| formula | symmetry | case | method | remark | result |
|---|---|---|---|---|---|
| C17H16N2 | P-1, triclinic | Si on the N site, 2i site at (0.17, 0.87, 0.19) | HSE06 hybrid DFT | - | transition level above valence band (+1/0) 0.43 eV; transition level below conduction band (+1/0) 3.15 eV; transition level above valence band (0/-1) 2.38 eV; transition level below conduction band (0/-1) 1.20 eV |
| MgHgO2 | R-3m, rhombohedral | Mg vacancy defect | r2SCAN with HSE06 band edges | further charges may be stable | unpaired electrons (charge 0) 2; unpaired electrons (charge -1) 1; unpaired electrons (charge -2) 0.00 |
| huntite (CaMg3(CO3)4) | - | F on the O site, at (0.86, 0, 0.5) on a 9e lattice site | r2SCAN with HSE06 band edges | - | transition level above valence band (+1/0) 3.81 eV; transition level below conduction band (+1/0) 3.23 eV; transition level above valence band (0/-1) 4.34 eV; transition level below conduction band (0/-1) 2.70 eV |
| MgNi2O3 | Immm, orthorhombic | (101) surface, terminated by NiO over MgO, from the bulk band edges | r2SCAN+U | - | ionization potential 5.6 eV |
| K3GdAs2S8 | C2/c, monoclinic | (010) surface, terminated by half a layer of K over KS2 | r2SCAN+rVV10 | - | moment within spheres of topmost atoms (Gd) 6.98 μB |
| Zn2SeS | P3m1, trigonal | N on the Se site, optimal growth conditions for forming the defect | r2SCAN with HSE06 band edges | - | formation energy with Fermi level in mid gap 1.42 eV |
| C24H32CuN4O6 | P-1 | (011) surface, ending in 2 H (out of C2H3) over O, H (out of 3 H), 2 H (out of 3 H), 2 H, C, N, C2H (out of C2H3) and 2 C | r2SCAN+rVV10 | - | moment within spheres of topmost atoms (Cu) 0.66 μB |
| Mg(ClO4)2·2H2O | C2/m, monoclinic | (001) surface, terminated by O over Cl | r2SCAN+rVV10 | - | filled surface states above valence top 0.49 eV; tensile surface stress averaged over directions -0.2 N/m |
| alpha-aluminum(III) oxide | R-3c, rhombohedral | defect pair of Mg on the Al site and Ga on the Al site | PBE0 | - | binding energy (positive if they attract) (Ga_Al(+1) + Mg_Al(+1) → Ga_Al–Mg_Al(+2)) 0.06 eV; binding energy (positive if they attract) (Ga_Al(0) + Mg_Al(+1) → Ga_Al–Mg_Al(+1)) 0.03 eV; binding energy (positive if they attract) (Ga_Al(0) + Mg_Al(0) → Ga_Al–Mg_Al(0)) 0.04 eV; binding energy (positive if they attract) (Ga_Al(0) + Mg_Al(-1) → Ga_Al–Mg_Al(-1)) 0.01 eV |
| h-boron nitride | - | defect pair of Mg on the B site and Mg on the B site | HSE06 hybrid DFT | the host may rearrange around Mg_B–Mg_B(+1); Mg_B–Mg_B can rearrange into a lower defect | net spin moment (charge +1) 1 μB |
| chromic sulphate | R-3, rhombohedral | (0001) surface, terminated by CrO3 over 3 O, from the bulk band edges | r2SCAN+U | - | ionization potential 8.3 eV |
| lithium rhenate(VII) | P-1, triclinic | (01-1) surface, terminated by O over 2 O, from the bulk band edges | HSE06 hybrid DFT | - | ionization potential 9.0 eV |
| wurtzite aluminium nitride | P63mc, hexagonal | defect pair of Mg on the Al site and Be on the Al site | HSE06 hybrid DFT | - | binding energy (positive if they attract) (Be_Al(0) + Mg_Al(0) + h⁺ → Be_Al–Mg_Al(+1)) 0.22 eV; binding energy (positive if they attract) (Be_Al(0) + Mg_Al(0) → Be_Al–Mg_Al(0)) 0.17 eV; binding energy (positive if they attract) (Be_Al(0) + Mg_Al(-1) → Be_Al–Mg_Al(-1)) 0.08 eV; binding energy (positive if they attract) (Be_Al(-1) + Mg_Al(-1) → Be_Al–Mg_Al(-2)) -0.55 eV |
| rutile titanium(IV) oxide | P42/mnm, tetragonal | neutral O vacancy defect, at the O-rich extreme | r2SCAN meta-GGA | - | formation energy 5.0 eV |
| CsNdTe2 | R-3m, rhombohedral | (10-11) surface, terminated by half a layer of Cs over Te, from the bulk band edges | r2SCAN+rVV10 | 4f levels left out | ionization potential 4.2 eV |
| Ho5Ge3C | P63/mcm | (10-11) surface, ending in half a plane of C over Ho | r2SCAN meta-GGA | - | work function 2.8 eV |
| ZnBe3Te4 | P-43m | Zn on Te's site | r2SCAN with HSE06 band edges | - | emission width at 300 K (hole capture at charge -1) 0.32 eV |
| thorium nitride iodide | P4/nmm, tetragonal | Te on the I site, optimal growth conditions for forming the defect | r2SCAN+rVV10 with HSE06 band edges | - | formation energy with Fermi level in mid gap 0.30 eV |
| AgMg2GaS4 | I-42m, tetragonal | Al on the Mg site, optimal growth conditions for forming the defect | r2SCAN with HSE06 band edges | further charges may be stable | formation energy with Fermi level at valence band top (charge +1) -1.45 eV; formation energy with Fermi level at valence band top (charge -1) 5.48 eV |
| Cd3BeS4 | P-43m, cubic | Gd on the Cd site | r2SCAN with HSE06 band edges | 4f levels left out | transition level above valence band (+1/0) 2.72 eV; transition level below conduction band (+1/0) 0.04 eV |
| MoP | P-6m2 | (10-11) surface, ending in P over Mo and, on the other side, ending in Mo over P | r2SCAN meta-GGA | - | mean surface energy 2.11 J/m²; mean tensile surface stress averaged over directions 3.4 N/m |
| silicon(IV) oxide | - | O-vacancy-assisted migration of O-site C, α-quartz, -2 charge state | RPA+ on HSE06's orbitals | The r2SCAN search in the smaller supercell gave a path whose top lies 0.4 eV above this path's highest saddle in that same cell; In r2SCAN a form with the empty site further from the guest, or the host further rearranged, lies up to 0.8 eV below the lowest compact form; The r2SCAN search in 72 sites also met a path whose top is at only about 4.2 eV; The lowest form's or the saddle's largest moves, in the smaller cell and then in HSE06, add up to over 0.8 Å, so HSE06's value is less sure; In earlier runs, with structures that HSE06 relaxed itself, its barrier was 4.41 eV, so r2SCAN's may not suit this or the later methods; this method missed its lab check | migration barrier (along [0 0 1]) 4.42 eV |
| GaAl3N4 | Pm, monoclinic | (001) surface, terminated by AlN over AlN and AlN, from the bulk band edges | r2SCAN meta-GGA | - | electron affinity 2.0 eV |
| Hf2Ga | I4/mcm, tetragonal | (100) surface, terminated by half a layer of Ga over Hf | r2SCAN meta-GGA | - | surface energy 2.3 J/m2 |
| SrTa2O6 | C2/m | (010) surface, ending in SrTa2O6 over SrTa2O6, from the bulk band edges | HSE06 hybrid DFT | - | electron affinity 1.9 eV |
| α-Hf2O(PO4)2 | C2/m | (10-1) surface, ending in HfO3 over O | r2SCAN meta-GGA | - | filled surface states above valence top 0.30 eV; tensile surface stress averaged over directions 1.4 N/m |
| Zn2Sn2As3P | C2 | (100) surface, ending in half a plane of As over ZnSn, from the bulk band edges | r2SCAN+rVV10 | - | ionization potential 5.1 eV |
| Gd2GeO5 | P21/c | Gd and Ge on each other's sites, charge: 0 | r2SCAN meta-GGA | - | energy to exchange two nearby atoms 3.40 eV |
| MnRh5Al4 | P4/mmm, tetragonal | (100) surface, terminated by 5 Rh over MnAl4 | r2SCAN meta-GGA | - | work function 4.2 eV |
| CuHgSCl | Pmma, orthorhombic | (001) surface, terminated by Cl over Cu2Hg | r2SCAN+rVV10 | - | outer atoms move out from slab middle (Cl) 0.02 Å |
| Sb4Se3S3 | P21/m | S vacancy, site 2e at 0.06 0.25 0.88 | r2SCAN+rVV10 with HSE06 band edges | further charges may be stable | emission width at 300 K (hole capture at charge -2) 0.33 eV |
| Ba2SiSe4 | P21/m, monoclinic | interstitial Se | r2SCAN+rVV10 with HSE06 band edges | - | transition level above valence band (+2/+1) 0.26 eV; transition level below conduction band (+2/+1) 3.00 eV; transition level above valence band (+1/0) 0.50 eV; transition level below conduction band (+1/0) 2.75 eV; transition level above valence band (0/-2) 2.36 eV; transition level below conduction band (0/-2) 0.89 eV |